Simulation summary

## oxidative addition reaction Co(CO)₂(NO) + CH₃CH₂I → Co(C₂H₅)I(CO)₂(NO) in the gas phase
ωB97M-V//ωB97X-D3(BJ) results
remark: this method missed its lab check on transition metals' reaction enthalpies; spin-contaminated; the path may end in a higher isomer of the product
enthalpy of reaction at 298 K: -46.3 kJ/mol
molar Gibbs energy change on reaction at 100 °C and a pressure of 1 bar: 20.2 kJ/mol
molar Gibbs energy change on reaction at 200 °C and a pressure of 1 bar: 38.9 kJ/mol
molar Gibbs energy change on reaction at 300 °C and a pressure of 1 bar: 57.4 kJ/mol
molar Gibbs energy change on reaction at 400 °C and a pressure of 1 bar: 75.9 kJ/mol

## low-density non-crystalline InGaZnO₄ (mass density 5.53 g/cm³), O atom (bonded to 2 In and 2 Ga; 2.74 Å from the defect) at interstitial H (charge +1; as a hydroxyl; nearest metals In at 2.6 Å, In at 2.6 Å, Zn at 2.8 Å, Ga at 3.0 Å and Ga at 3.0 Å)
LAK on r²SCAN geometries results
remark: such values missed their lab check; a learned potential made the glass; the sign means little, as η is near 1
¹⁷O C_Q: 2.47 MHz

## H interstitial in 5:1:3 (In:Ga:Zn) amorphous In-Ga-Zn oxide, q = +1, H attached to an O that binds Zn at 2.03 Å, Zn at 2.08 Å and In at 2.28 Å, with the second-nearest O 1.71 Å from H
DFT-r2SCAN results
remark: a learned potential made the glass; this method's wavenumbers just missed their lab check
harmonic ν(O-H): 3120 cm-1
O–H bond length: 0.996 Å
Bader charge of the hydrogen atom: 0.61 e

## first transition state in the aqueous cleavage of the Si-N bond of Si(NHSiH3)(OSiH3)(OH)-NHSiH3 (a cluster model of silicon oxynitride) by water (helped by H3PO4), 3 further explicit waters, etchant at 1 mol/L, associative path; at this point: Si-O forms
ωB97M-V/SMD//B3LYP-D4 results
Wiberg bond index (WBI) for the Si-N bond to the departing group: 0.56
q_IAO(central Si): 1.83 e
net atomic charge of the leaving N from IAO population analysis: -0.97 e
WBI of the forming Si–O bond: 0.17

## amorphous In-Ga-Zn oxide (In:Ga:Zn = 1:3:6), O atom (neighbours Ga at 1.79 Å (which has 4 O), Ga at 1.82 Å (4 O), Zn at 2.34 Å (5 O)), defect-free, quenched sample 2, 1 eV broadening, energy scale calibrated to ZnO's measured peak
r²SCAN with a full core hole results
remark: such values missed their lab check; a learned potential made the glass
O K-edge XANES onset energy at σ = 0.25 Mb: 532.07 eV
E_centroid (O K-edge XAS, 528–548 eV): 538.69 eV
O K-edge XAS peak position (1st of 3 peaks): 534.5 eV
energy of the 2nd of 3 maxima in the oxygen K-edge X-ray absorption spectrum: 540.0 eV
O K-edge XAS peak energy E_peak (3rd of 3): 545.3 eV

## zincblende GeSi in F4̄3m, point defect Pb_Si, ordered structure, neutral charge state, defect concentration 1×10²⁰ cm⁻³
r²SCAN + T-matrix and Boltzmann transport results
remark: this method missed its lab check; the real, disordered material conducts heat much less well
lattice thermal conductivity (LTC) at T = 200 K: 50.9 W/m·K
lattice thermal conductivity (LTC) at T = 400 K: 32.9 W/m·K
lattice thermal conductivity (LTC) at T = 600 K: 25.6 W/m·K

## the reaction CH3C(C)C(C)CH* → CH3CC* + CHCC* on Ru(10-11)
rev-vdW-DF2 results
C–C separation in the transition state of the bond undergoing scission: 2.00 Å
TS imaginary mode frequency with a frozen slab (absolute value): 512 cm-1
net atomic Bader charges summed over the adsorbate in the transition state: -1.41 e
zero-point vibrational energy correction to the forward reaction barrier: -0.07 eV

## gas-phase reaction SiF3(NEt2) → SiHF3 + EtN=CHMe
PBE0-D3(BJ) results
remark: not checked against measurements
ΔH‡ (298 K), one step: 285.1 kJ/mol
ΔS^‡ for one step at 298 K, 1 bar: -8 J/(mol K)

## amorphous In-Ga-Zn oxide (In:Ga:Zn = 1:4:1), O atom (bonded to 2 Ga and 1 Zn; 3.28 Å from the defect) at interstitial H (charge -1; as a hydroxyl; nearest metals Ga at 2.4 Å, In at 2.4 Å, Ga at 2.6 Å, Ga at 2.7 Å and Ga at 3.3 Å)
LAK on r²SCAN geometries results
remark: such values missed their lab check; a learned potential made the glass; metals trap two of the electrons, and in HSE06 such forms are almost never as stable as charge +1; includes a lasting rearrangement of the glass; the sign means little, as η is near 1
¹⁷O C_Q: 3.22 MHz

## amorphous SiO₂ surface with an OH density of 4.1 nm⁻², (diisopropylamino)silane adsorbed, 1.45 nm² slab cell, gas phase at 10 Pa
transition-state theory on optB88-vdW//r²SCAN+rVV10 results
remark: not checked against measurements; one patch of a glass that a learned potential made; the reference surface relaxed to a lower form; the slab has a lower form
base-10 logarithm of the equilibrium fractional coverage of the intact adsorbate at 250 °C, without reactions: -2.7

## aminated monoclinic HfO₂(001) with 3.8 × 10¹⁴ cm⁻² bridging NH₂ and 3.8 × 10¹⁴ cm⁻² bridging OH, surface Hf atom (bonded to 5 O and N, and to N of the adsorbate; 1.1 Å below the adsorbate-free surface's top heavy atom) beside the adsorbed product of the step N-H* + Hf(NMe2)4 → N-Hf(NMe2)3* + HNMe2, surface concentration Γ = 0.95 nm⁻²
r²SCAN ΔSCF on r²SCAN+rVV10 geometries results
remark: its lab check passed, but had no case like this; the surface is metastable, as it has a lower form; the product may have lower forms; less sure for a transition metal in a compound
Hf 4f7/2 binding energy shift relative to the substrate peak: -0.23 eV
Hf 4f7/2 initial-state shift vs. the substrate line: -0.26 eV
final-state contribution to the Hf 4f7/2 core-level shift relative to the substrate peak: 0.03 eV

## hydrogenated amorphous silicon nitride (a-SiN:H, 20 at.% H, Si₄₄N₆₂H₂₆ supercell), one NO molecule, at the limiting aperture of a single model cell, centered 1.8 Å from the closest atom of the undeformed glass, with a nearest contact of 2.03 Å from diffusant O to network H
rev-vdW-DF2 on r²SCAN+rVV10 geometries results
remark: not checked against measurements; the glass is a bond-switching model; bonds of the glass change; the search can miss sites where the gas takes an electron or reacts; for the intact gas, which may also react with the glass; the gas reacts beyond the saddle
activation energy of permeability (peak of the lowest-barrier path across the glass, gas-phase reference): 1.79 eV
diffusion barrier (highest point on the lowest-barrier path through the glass, relative to the lowest-energy site): 1.65 eV

## InP(110) + 8.2 Cl/nm² (adsorbed on the bare surface), 1.47 nm² supercell
r²SCAN+rVV10 results
remark: a rebuilt layer, which a real surface needn't reach; this method missed its lab check on level shifts
shift of the vacuum level from the unmodified surface, relative to the potential deep in the slab: 1.57 eV

## In_Al in RhAl(110) (Al/Rh-terminated, site depth 4.3 Å)
rev-vdW-DF2 results
vertical offset of In above the highest atoms of the clean substrate: -4.29 Å
off-centre displacement of the indium atom: 0.03 Å
shortest In–Rh distance: 2.63 Å
shortest In–Al distance: 3.01 Å
Bader effective charge of In: 0.59 e
greatest distance moved by a host atom: 0.12 Å

## surface formed by adsorbing HF on bare MgO(100) at an areal density of 5.7 nm⁻², 1.41 nm² supercell
r²SCAN+rVV10 results
remark: a rebuilt layer, which a real surface needn't reach; from a provisional projection
average O-Mg back-bond ICOHP before surface modification (bonds that stay intact, surface O that receives 1 added H): -1.47 eV
ICOHP_avg,after of retained O–Mg back bonds for surface O coordinated by 1 added H: -1.43 eV

## Ti_Ta defect 4.2 Å beneath the Si-terminated (101̄2) surface of TaSi₂
rev-vdW-DF2 results
remark: this method missed its lab check on pure metals
Ti_Ta defect formation energy with chemical potentials from solid Ti and solid Ta: -0.24 eV

## CoH(PF₃)(ads) → Co(PF₃)(ads) + H(ads) on Si-terminated CoSi₂(111)
RPBE//rev-vdW-DF2 results
transition-state energy relative to the adsorbed reactant: 0.14 eV

## gaseous W(CO)3(N2), name: tricarbonyl(dinitrogen)tungsten
ωB97X-D3(BJ) results
max. bond angle C-W-N: 178 °

## Pbcn-phase Hf₀.₅Zr₀.₅O₂ with C substituting 6.25% of the cations, zero stress, one Hf₁₅Zr₁₅C₂O₆₄ special quasirandom structure (SQS)
DFT-r2SCAN results
remark: not checked against measurements
energy referenced to the polar Pca21 structure: 101.7 meV per formula unit

## oxygen dangling bond (two hafnium neighbors) with added hydrogen close to the interface of amorphous HfO₂ on single-layer WSe₂, distance from interface 2 into the amorphous HfO₂: 1.0 Å
r²SCAN+rVV10 results
remark: one site in one model; a lower structure may be missing; not checked against measurements
binding energy (positive if bound) relative to interstitial H 5.3 Å into the amorphous HfO2 (Fermi level at the VBM of monolayer WSe2): 1.01 eV
binding energy (positive if bound) relative to interstitial H 5.3 Å into the amorphous HfO2 (Fermi level at mid-gap of monolayer WSe2): 1.01 eV
binding energy (positive if bound) relative to interstitial H 5.3 Å into the amorphous HfO2 (Fermi level at the CBM of monolayer WSe2): 0.77 eV

## InPt₂Ca₂ in C2/c, structure optimized with r2SCAN, axes chosen so that a > c > b
DFT-PBEsol results
average Fermi velocity: 4.95 ×10⁵ m/s

## Cu (111), bare, tetrakis(tert-butoxo)hafnium adsorbed on a full inhibitor layer of butanethiol (bound by BuSH → C4H9S* + ½ H2; 6.1 per nm²), surface cell area 1.48 nm²
optB88-vdW//r²SCAN+rVV10 results
remark: not checked against measurements
E_ads of the molecule (negative = bound): -0.90 eV

## Ni(iPr-dad) adsorbed on Ni(111), iPr-dad: 1,4-diisopropyl-1,4-diazabutadiene
optB88-vdW//rev-vdW-DF2 results
remark: the same calculation in rev-vdW-DF2 missed its lab check
formation energy (reference phases: Ni(s), CH₄(g), NH₃(g), H₂(g)): 6.18 eV

## reaction SiFBr(g) + e⁻ → SiBr⁺(g) + F(g) + 2e⁻
ωB97M-V//ωB97X-D3(BJ) results
remark: not checked against measurements
thermochemical reaction threshold ΔE(0 K): 13.44 eV

## substitutional W_Hf defect at the (010) 180° domain wall of Pca2_1 HfO₂, Pbca-like wall, tetragonal mode reversed, polar layers in registry, charge state +2, defect at (0, 0, 0) in the nonpolar parent cell, one defect per 106 Å² of wall, wall motion with O passing through the cation plane
r²SCAN on r²SCAN+rVV10 geometries results
remark: not checked against measurements
domain-wall motion barrier without the defect, for the same wall area: 1.609 eV

## wurtzite ZnO with Mg on 16.7% of the cation sites, (0001) film at -2% biaxial strain, one quasi-random Zn40Mg8O48 cell
r²SCAN+rVV10 results
remark: not checked against measurements
cell length a: 3.167 Å
cell length c: 5.286 Å

## (111) surface of TiN with a full oxygen overlayer where the next nitrogen layer would lie and hydrogen on every third oxygen atom, O atom (bonded to 3 Ti of the surface) of reacted O3 (split into O (on Ti) and O2 (on Ti)), surface concentration Γ = 1.08 nm⁻²
PBEsol ΔSCF on r²SCAN+rVV10 geometries results
remark: its lab check passed, but had no case like this; an idealized termination; other products may be lower
O 1s binding energy (referenced to the Fermi level, calibrated to one measured line): 530.70 eV

## formation of SiH* and iPr-amd* from SiHN(C(CH₃)(NCH(CH₃)₂))(CH(CH₃)₂)* on the NiSi(111) surface terminated by Ni and Si atoms, iPr-amd: N,N'-diisopropylacetamidinate
optB88-vdW//rev-vdW-DF2 results
remark: not checked against measurements; the surface itself rearranges
energy of reaction with all species adsorbed separately: -0.76 eV

## the gas-phase dissociative ionization e⁻ + Se(iPr) → Se⁺ + iPr + 2 e⁻
B2GP-PLYP-D3(BJ)//ωB97X-D3(BJ) results
remark: not checked against measurements
thermochemical reaction threshold ΔE(0 K): 12.13 eV

## Si(110) covered with hydrogen except at the reacting site, band of the bend of SiH bonded to Ge (mixed with the bend of SiH bonded to three Si; one mode per cell) at the reacting site after the step SiH3* → SiH* + H2(g) (at two bonded surface atoms (Ge-SiH3 and Ge-H)), 1.3 nm² surface cell
DFT-PBEsol results
remark: not checked against measurements; the product may have lower forms; rough, from few k-points
in-plane IR intensity per cell (x + y): 110 km/mol

## 2H-MoS₂ (space group P63/mmc) with P replacing 2.08% of the S atoms (7.7×10²⁰ cm⁻³), bulk layered structure, periodically repeated neutral impurities, r2SCAN+rVV10 lattice of the pure host, spin-orbit coupling not included
TASK on r²SCAN+rVV10 geometries results
remark: not checked against measurements
hole Fermi energy (E_v − E_F) with the acceptors replaced by host atoms and their holes compensated by jellium: 0.399 eV

## isolated system of one neutral zinc atom and one neutral hafnium atom, lowest unrestricted SCF solution located
scalar-relativistic MP2 results
remark: unlike r2SCAN's
excess of α over β electrons at an interatomic distance of 1.4 Å: 0.00